SnGe₇ (space group #215) / GGA-PBE (remark: doubtful) / DOS near EF (about ±0.2 eV): 0.048 states/eV per atom
Pb2ScTaS6 (space group C2/m), +0.5% uniaxial strain along [100] / GGA-PBE (remark: doubtful) / effective mass of electrons: 0.45 mₑ
Cd₄Ni (space group #139) / PET-OMat-S (machine-learned potential) (remark: doubtful: the cell is unstable against strain in DFT) / c11: 65.44 GPa / c12: 48.77 GPa / c13: 33.79 GPa / c33: 96.61 GPa / c44: -13.20 GPa
Al2NCl (space group P3m1), at 8 GPa / rVV10 / dilatation ΔV/V: -16.48 %
SrNa₂SiS₄ (space group #121) / r²SCAN / harmonic average of the effective mass of holes over crystal directions: 1.254 mₑ
NiCoTiSi₃ (space group #160) / revPBE / computed E_gap: 0.00 eV
Zn₂HgCdS₄ (space group #1), P1 atomic arrangement with 58% mixed pairs / PET-OMat-S (machine-learned potential) / formation enthalpy: -0.58 eV/atom
Ga2Al2P3As (space group Pm) / GGA-PBEsol (remark: doubtful) / total (electronic + ionic) dielectric constant: 12.1